Computed values

Task: estimate the r²SCAN result for the (100) surface of ErMoB4 (Pbam) (ending in B (out of ErMoB) over B, ErMo (out of ErMoB) and B, from the bulk band edges) (remark: 4f levels left out).
Answer: ionization potential (IP) 4.58 eV

Task: estimate the HSE result for the (001) surface of Na3Ca2BiO6 (Fddd) (ending in Na over CaO2, from the bulk band edges).
Answer: ionization potential (IP) 5.39 eV

Task: estimate the r2SCAN+rVV10 result for the (10-10) face of strontium oxide chloride (P6<sub>3</sub>mc, #186) (outermost layer Cl, subsurface 2 Cl, from the bulk band edges).
Answer: ionization potential (IP) 6.69 eV

Q: What does HSE give for the (010) surface of calciborite (CaB2O4) (Pccn) (ending in O over Ca, from the bulk band edges)?
A: The ionization potential (IP) is 7.61 eV.

Q: What does HSE give for the (101) surface of Tl3B3S10 (P-1) (ending in Tl over 2 Tl, from the bulk band edges)?
A: The ionization potential (IP) is 5.45 eV.

Q: What does r2SCAN+rVV10 give for the (10-12) face of Mg<sub>2</sub>SrSb<sub>2</sub> (P-3m1, #164) (outermost layer a half layer of Sr, subsurface Mg, from the bulk band edges)?
A: The ionization potential (IP) is 3.56 eV.

Q: What does HSE give for the (001) face of AlPt<sub>2</sub>Ti<sub>2</sub>Sb (I-42d, #122) (outermost layer a half layer of Pt, subsurface Ti<sub>2</sub>AlSb, from the bulk band edges)?
A: The ionization potential (IP) is 4.88 eV.

Task: estimate the r2SCAN+U result for the (111) surface of Sr2CoNbO6 (Fm-3m) (ending in half a plane of Co over SrO3, from the bulk band edges).
Answer: ionization potential (IP) 5.18 eV

Q: What does r²SCAN give for the (10-12) surface of NiAs-type BaO (P63/mmc) (ending in Ba over 2 O, from the bulk band edges)?
A: The ionization potential (IP) is 3.30 eV.
In experiments on BaO (Fm-3m), the ionisation energy is 5 eV (photoemission threshold).

Q: What does r2SCAN+U give for the (021) surface of LaCoB3O7 (Cmme) (ending in BO3 over B, from the bulk band edges)?
A: The ionization potential (IP) is 5.98 eV.

Task: estimate the HSE result for the (01-12) surface of La2CF2 (P-3m1) (ending in LaF over C, from the bulk band edges).
Answer: ionization potential (IP) 3.22 eV

Task: estimate the r²SCAN result for the (100) face of InAuTi (F-43m, #216) (outermost layer Au, subsurface TiIn, from the bulk band edges).
Answer: ionization potential (IP) 4.88 eV